{"formula": "Rb3LiGe4", "sg": "Pnma", "case": "on the lattice of K3LiGe4", "xc": "DFT-PBEsol", "calculated energy gap [eV]": 1.15}
{"formula": "InGa5Te5Se", "case": "2D sheet, biaxially strained in plane by +2.25%", "xc": "DFT-r2SCAN", "calculated energy gap [eV]": 1.48}
{"formula": "lithium bismuth iodide (LiBiI4)", "sg": "#74", "case": "+0.5% (001) biaxial strain", "xc": "r2SCAN+D3(BJ)", "calculated energy gap [eV]": 2.00}
{"formula": "CSiO4", "sg": "#109", "xc": "r2SCAN0", "calculated energy gap [eV]": 8.25}
{"formula": "NiClI", "case": "2D sheet, biaxially strained in plane by +1.2%", "xc": "DFT-PBEsol", "calculated energy gap [eV]": 0.00}
{"formula": "SbSeI", "sg": "#62", "case": "+2.4% (100) biaxial strain", "lab value": "unstrained SbSeI (Pnma): optical gap 1.66 eV (single crystal, 300 K, optical transmission)", "xc": "r2SCAN+rVV10", "calculated energy gap [eV]": 1.48}
{"formula": "TiVMoSi6", "sg": "P2", "xc": "DFT-PBE", "calculated energy gap [eV]": 0.00}
{"formula": "silver indium nitride (AgIn2N)", "sg": "#123", "xc": "MS2", "calculated energy gap [eV]": 0.00}
{"formula": "Pt6GeSi2", "sg": "P-62m", "case": "-1% biaxial strain in the (0001) plane", "xc": "AM05", "calculated energy gap [eV]": 0.00}
{"formula": "Hg6ZnSeTe6", "sg": "R3m", "xc": "DFT-PBE", "calculated energy gap [eV]": 0.00}
{"formula": "MgZnHfSnO6", "sg": "#146", "case": "-1.2% strain applied along the [0001] axis", "xc": "HSE06@PBE", "calculated energy gap [eV]": 4.99}
{"formula": "TiPdSi", "sg": "F-43m", "xc": "DFT-HSE06", "calculated energy gap [eV]": 1.17}
{"formula": "GeSiO4", "sg": "#46", "case": "P = 1.5 GPa", "xc": "DFT-r2SCAN", "calculated energy gap [eV]": 4.66}
{"formula": "NbAsI", "sg": "#8", "case": "uniaxial [100] strain of -4.5%, laterally clamped", "xc": "DFT-PBE", "calculated energy gap [eV]": 0.00}
{"formula": "zinc-blende InP", "case": "uniaxial [111] strain of +2%, laterally clamped", "lab value": "unstrained InP (F-43m): band gap 1.42 eV", "xc": "WC", "calculated energy gap [eV]": 0.37}
{"formula": "Ta2O5", "sg": "Pbam", "lab value": "Ta2O5 (phase not stated): band gap 3.9 eV", "xc": "DFT-PBE", "calculated energy gap [eV]": 2.99}